Calculated properties

compound & space group & case & method & result \\
\hline
La & - & thin (0001)-oriented layer, ~15 Å thick, outermost La replaced by Ca & GGA-PBEsol & average nearest-neighbor distance ⟨d_NN⟩ 3.651 Å; thickness excluding van der Waals radii 12.15 Å; minimum distance d_min from a substitution site to any atom in the rest of the slab 3.752 Å \\
BaIn2Te4 & P4/nbm, #125 & - & r²SCAN & directional harmonic mean hole mass ⟨1/m_h*⟩⁻¹ 0.711 m_e \\
MoIr2Al8 & Immm, #71 & neutral Mo vacancy, 44-atom host supercell & r2SCAN+rVV10 & near-Fermi-level density of states (DOS, window half-width ≈ 0.4 eV) 0.211 states/eV per atom \\
NiAg2Cu2Ir2 & Cm & - & MS-PBEl & near-Fermi-level density of states (DOS, window half-width ≈ 0.4 eV) 1.100 states/eV per atom \\